Mg2Sc6N (#225); LDA; mean density of states in a window of roughly ±0.2 eV centred on E_F: 1.225 states/eV per atom
Ba2ZrSnO6 (#123); r2SCAN+rVV10 (remark: doubtful); orientationally averaged effective hole mass (harmonic average): 1.191 m₀
ferroelectric LiNbO3 (R3c); HSE; lattice parameter along the a axis: 5.130 Å; cell parameter along the c axis: 13.83 Å; crystal density: 4.673 g/cm3; mean nearest-neighbour distance: 1.906 Å; minimum distance from Li to its nearest neighbors: 2.061 Å; distance from Li to its farthest first-shell neighbor: 2.236 Å [measured: a = 5.15, c = 13.864 Å (single crystal, 298 K, congruent composition), density = 4.64 g/cm³ (298 K)]
CaC4O4 (#141); HSE; calculated E_g (direct): 5.573 eV
LaBiO4 (#15); HSE; calculated bandgap: 2.6 eV
Ba2AuAg3Sn4 (#115); r²SCAN; volume: 27 Å^3/atom
Ta3W3Ru2 (#71); HSE; calculated bandgap: 0.0 eV
TaW3S4Se4 (#44), (010) biaxial strain, ε = -0.8%; rVV10; mean density of states in a window of roughly ±0.4 eV centred on E_F: 0.322 states/eV per atom; energy difference ΔE with respect to the unstrained lattice: 1.891 meV atom⁻¹; average in-plane stress (tensile positive): -1.852 GPa
ordered Mg0.5Zn0.5Na2SiSe4 (#38), at p = 3 GPa; GGA-PBEsol; volume: 25 Å^3/atom
MnFe5Al4 (#123); GGA-PBEsol (remark: doubtful); lowest zone-centre optic mode frequency (negative when imaginary): 109.7 cm-1
Pd2CuSn4 (#166), (11-20) biaxial strain, ε = +3%; GAM; mean density of states in a window of roughly ±0.2 eV centred on E_F: 0.413 states/eV per atom; energy difference ΔE with respect to the unstrained lattice: 5.649 meV atom⁻¹; average in-plane stress (tensile positive): 1.169 GPa
CrV2CN2 (#139); HSE (remark: not the ground state; doubtful); calculated bandgap: 0.0 eV
Ba4Cu2Au (P1), P1 order; SevenNet-l3i5 (machine-learned potential); volume: 44 Å^3/atom
Cd7Se5Te2 (#160); vdW-DF-C09 (remark: doubtful: the gap is so narrow that the bands may be crossed or inverted); calculated bandgap: 0.1 eV
Ag2CaCl4 (#12); GFN1-xTB (tight binding) (remark: doubtful: it relaxed to a cell whose proportions differ from the given one's by over 8%); v_t (polycrystal): 1.496 km/s; θ_D from elastic constants: 175.0 K
Y2Pt (#62), (100) biaxial strain, ε = -1%; r²SCAN; mean density of states in a window of roughly ±0.4 eV centred on E_F: 0.899 states/eV per atom; energy difference ΔE with respect to the unstrained lattice: 1.932 meV atom⁻¹; average in-plane stress (tensile positive): -1.169 GPa
RhSi2 (Fm-3m); PET-MAD-S 1.6 (machine-learned potential); formation enthalpy: -0.5 eV/atom
Ga3NBi2 (P4/mmm); HSE; formation enthalpy: 0.6 eV/atom
Mo2NiAs (#11); vdW-DF-cx (remark: doubtful: it includes the strain energy of another functional's geometry); formation enthalpy: 0.0 eV/atom
Hf3Ti3CoSb2 (P-62m); r²SCAN; volume: 19 Å^3/atom
Fr3YLu2S6 (C2/m); DD-r2SCANH; calculated E_g (direct): 4.075 eV
RbNa2Bi (#59); MACE-MPA-0 (machine-learned potential) (remark: without LO-TO splitting); highest Γ-point phonon frequency: 168 cm-1
Cu2AuSn (#123); PET-OMat-S (machine-learned potential); volume: 16 Å^3/atom
RhCo2Ni2Al5 (P4/mmm); HSE; C33: 307.1 GPa; C44: 140.8 GPa; ν_H: 0.239; longitudinal sound speed in the polycrystalline material: 7.281 km/s; v_t (polycrystal): 4.262 km/s; θ_D from elastic constants: 618.1 K